Calculated properties

Q: What does a mean-field microkinetic model on optB88-vdW//rev-vdW-DF2 (worse than guessing on published processes) give for thermal ALD of W on W(110) using WCl6 and Si2H6 (doses: 10 Pa for 2 s then 100 Pa for 10 s, with 5 s purges) (remark: this model missed its lab check; some by-products' volatility is assumed; self-limited growth)?
A: The net W deposition per ALD cycle at 300 °C is 0.78 atoms/nm² and the net W deposition per ALD cycle at 400 °C is 3.7 atoms/nm².